crystal; case; method; remark; log10 of the unblocked reaction probability per gas-surface encounter at 300 °C (no blocking by the layer)
reaction Ru(cymene)(tmm)* → Ru(cyclo[C(C(CH3)2)CHCHC(CH3)CHCH])(tmm)* + H* on Ru(0001) precovered with 7.5 CO per nm²; 1.59 nm² cell, cymene: p-cymene, tmm: trimethylenemethane; harmonic transition-state theory on r2SCAN+rVV10//rev-vdW-DF2; "the same calculation in rev-vdW-DF2 missed its lab check on clean surfaces' barriers; the barrier may be far too high, as the path may not begin at the reactant's lowest pose; any barrier to entering the layer is left out; may be too fast, as any rise to the separated fragments isn't counted"; 0.0